Simulation summary

Hf3Zr2TiN6 (P-3m1), B dopant on a N site (B_N) (site 3 of 3), 1 in 24 by MACE-MPA-0 (machine-learned potential) -> substitutional energy 1.94 eV